Simulation summary

single Ag adatom on the W(100) surface; transition-state theory on RPBE with r2SCAN+rVV10's prefactor (remark: the same calculation in r2SCAN+rVV10 missed its lab check on barriers); hopping rate per path in the second easiest direction at 25 °C: 440000 s⁻¹; hopping rate per path in the second easiest direction at 100 °C: 9.1e+06 s⁻¹; hopping rate per path in the second easiest direction at 250 °C: 2.9e+08 s⁻¹; hopping rate per path in the second easiest direction at 400 °C: 2e+09 s⁻¹
single In adatom on the Rh(110) surface; transition-state theory on r2SCAN+rVV10 with PBEsol's prefactor (remark: this method missed its lab check on barriers; the slab's magnetism may be an artefact); hopping rate per path in the second easiest direction at 25 °C: 9.1e-06 s⁻¹; hopping rate per path in the second easiest direction at 100 °C: 0.030 s⁻¹; hopping rate per path in the second easiest direction at 250 °C: 310 s⁻¹; hopping rate per path in the second easiest direction at 400 °C: 53000 s⁻¹
a single P adatom on bare GaN(10-10); transition-state theory on rev-vdW-DF2 with r2SCAN+rVV10's prefactor (remark: the same calculation in r2SCAN+rVV10 missed its lab check on barriers; the search for paths was incomplete; the prefactor is assumed, and may be tenfold off); hopping rate per path in the second easiest direction at 25 °C: 4.2e-23 s⁻¹; hopping rate per path in the second easiest direction at 100 °C: 4.8e-16 s⁻¹; hopping rate per path in the second easiest direction at 250 °C: 5.3e-08 s⁻¹; hopping rate per path in the second easiest direction at 400 °C: 0.0015 s⁻¹
a single Si adatom on Mo(211); transition-state theory on RPBE with r2SCAN+rVV10's prefactor (remark: the same calculation in r2SCAN+rVV10 missed its lab check on barriers); hopping rate per path in the second easiest direction at 25 °C: 1.8e-17 s⁻¹; hopping rate per path in the second easiest direction at 100 °C: 1.5e-11 s⁻¹; hopping rate per path in the second easiest direction at 250 °C: 8.1e-05 s⁻¹; hopping rate per path in the second easiest direction at 400 °C: 0.44 s⁻¹
single Ti adatom on Cu(110) with both in-plane lattice constants reduced by 3%; transition-state theory on r2SCAN+rVV10 (remark: not checked against measurements; the adatom is metastable, as it's lower once it enters or rearranges the surface); hopping rate per path in the second easiest direction at 25 °C: 5.1e-12 s⁻¹; hopping rate per path in the second easiest direction at 100 °C: 3.5e-07 s⁻¹; hopping rate per path in the second easiest direction at 250 °C: 0.11 s⁻¹; hopping rate per path in the second easiest direction at 400 °C: 130 s⁻¹
single F adatom on the Ru(10-10) surface; transition-state theory on RPBE with PBEsol's prefactor (remark: the same calculation in r2SCAN+rVV10 missed its lab check on barriers; the slab's magnetism may be an artefact); hopping rate per path in the second easiest direction at 25 °C: 560 s⁻¹; hopping rate per path in the second easiest direction at 100 °C: 61000 s⁻¹; hopping rate per path in the second easiest direction at 250 °C: 1.3e+07 s⁻¹; hopping rate per path in the second easiest direction at 400 °C: 2.5e+08 s⁻¹
single silver adatom on the germanium (100)-(2×1) surface with one hydrogen atom bonded to every dimer atom; transition-state theory on rev-vdW-DF2 with r2SCAN+rVV10's prefactor (remark: the same calculation in r2SCAN+rVV10 missed its lab check on barriers; a lower route may have been missed; it lies within the top layers, so is no ordinary adatom; it has partly or wholly broken a bond of the surface; the prefactor is assumed, and may be tenfold off); hopping rate per path in the second easiest direction at 25 °C: 4.7 s⁻¹; hopping rate per path in the second easiest direction at 100 °C: 920 s⁻¹; hopping rate per path in the second easiest direction at 250 °C: 380000 s⁻¹; hopping rate per path in the second easiest direction at 400 °C: 1.1e+07 s⁻¹
a single P adatom on bare AlN(10-10); transition-state theory on HSE06//r2SCAN+rVV10 with r2SCAN+rVV10's prefactor (remark: the same calculation in r2SCAN+rVV10 missed its lab check on barriers; assumes that the spin changes freely along the path); hopping rate per path in the second easiest direction at 25 °C: 1.9e-25 s⁻¹; hopping rate per path in the second easiest direction at 100 °C: 8.4e-18 s⁻¹; hopping rate per path in the second easiest direction at 250 °C: 4.4e-09 s⁻¹; hopping rate per path in the second easiest direction at 400 °C: 0.00030 s⁻¹